α-Al2O3(0001) hydroxylated to 5.1 terminal OH/nm² and 5.1 bridging OH/nm², reaction O-H* + Si2Cl6 → O-Si(SiCl3)Cl2* + HCl (first ligand exchange; SiCl3 = trichlorosilyl), computational cell spanning 1.37 nm^2 by r2SCAN+rVV10 (remark: this method missed its lab check on barriers; a higher saddle may lie on the way) => E_a (from the adsorbed state) 0.18 eV, transition-state energy relative to the separated reactants -0.41 eV, activation barrier for the reverse reaction, starting from the adsorbed products 0.70 eV, effective barrier with desorption included (largest climb from any state to a later one along the reaction path) 0.30 eV
a-GaZnO (Ga:Zn = 1:5), Zn atom (with a share of the trapped electrons; neighbours O at 1.99, 2.01 and 2.13 Å; nearest metal Zn at 2.48 Å; 1.72 Å from the defect) at an O vacancy holding one H (charge -1; as H on metal; the missing O was bonded to 4 Zn; nearest metals Zn at 1.6 Å, Zn at 1.7 Å, Zn at 1.7 Å, Zn at 2.2 Å and Zn at 3.5 Å) by LAK on r2SCAN geometries (remark: such values missed their lab check; a learned potential made the glass; metals trap two of the electrons, and in HSE06 such forms are almost never as stable as charge +1) => ⁶⁷Zn C_Q 18.8 MHz, quadrupole asymmetry parameter η 0.71
ZnO, Si_Zn-Na_Zn associate, charge +1, C1 symmetry, local vibrational mode: the 4th highest of 4, mostly of atoms other than the defect's Si by DFT (r2SCAN) => fraction of the mode's kinetic energy on an O atom 1.67 Å from the defect's Si (largest fraction among 3 such atoms) 0.32, kinetic energy distribution (KED) fraction for the 2nd most contributing of 3 O atoms located 1.67 Å from the defect Si 0.28, kinetic energy distribution (KED) fraction for the 3rd most contributing of 3 O atoms located 1.67 Å from the defect Si 0.24, modal KE fraction (O neighbour, 1.63 Å from defect Si) 0.12, kinetic energy distribution (KED) fraction for the Si atom in the defect 0.03
amorphous In-Ga oxide (In:Ga = 1:2), O atom (bonded to 1 In and 2 Ga; 1.77 Å from the defect) at interstitial H (charge +1; as a hydroxyl; nearest metals Ga at 2.5 Å, In at 2.6 Å, Ga at 2.6 Å, In at 2.7 Å and In at 2.9 Å) by DFT (r2SCAN) (remark: not checked against measurements; a learned potential made the glass; without the cell's charged background, about 0.2 eV higher per unit of positive charge; with the core hole its sign may differ) => initial-state ΔBE(O 1s) vs. the O mean in the defect-free film 0.82 eV, O 1s binding energy shift in the initial-state approximation, relative to the same atom without the defect 0.20 eV
monoclinic ZrO2, Sc_Zr-Ga_Zr associate, charge -1, spin 1/2, about C1 symmetry, nucleus: O with 1 Ga at 1.92 Å and 2 Zr at 2.03 to 2.15 Å, 2.73 Å from the atom with the most spin by r2SCAN on HSE06 geometries (remark: this charge is never the stable one; in a test radical the isotropic part was over 25% off the all-electron value) => ¹⁷O A_iso -5.37 MHz, ¹⁷O anisotropic HFCC A_aniso (A∥ = A_iso + 2A_aniso) -5.29 MHz
cubic Sc2O3 [Ia-3], vacancy of Sc next to interstitial H, charge 0, C1 symmetry by PBEsol at r2SCAN's lattice => hydrogen–oxygen bond distance in the defect center 1.000 Å, d(H···O) from the defect H to the closest acceptor it faces 1.913 Å, oxygen–oxygen bond distance in the defect centre 1.492 Å
AlSb, Zr_Al, N_defect = 1e20 cm^-3, charge state +1, free-carrier scattering omitted by PBEsol (partly with r2SCAN force constants) + T-matrix and Boltzmann transport (remark: the same calculation in r2SCAN missed its lab check on dopants that give free carriers; the defect's scattering is probably a little low) => relative reduction in κ_ph (300 K) 61 %, Δ(1/κ) at 300 K 38 m K/kW
extra iridium atom in H-free silicon oxycarbide glass containing 9% C, net charge +1, mean of the cells by r2SCAN+rVV10 on r2SCAN geometries (remark: not checked against measurements; the glass is a bond-switching model) => diffusion barrier for 10 Å of travel starting at the global-minimum site 3.99 eV